| crystal | case | functional | average length of the stretching bonds [angstrom] | Cartesian spring constant between the bonded atoms along the internuclear axis [eV/Å²] |
|---|---|---|---|---|
| Si(100)-(2×1), with one H on each dimer atom | band of the Si-H stretch of SiH bonded to three Si (5 modes per cell) at the reacting site before the step Si-H* + MoCl5 → Si-MoCl4* + HCl, 1.2 nm² cell | r²SCAN+rVV10 | 1.493 | 16.1 |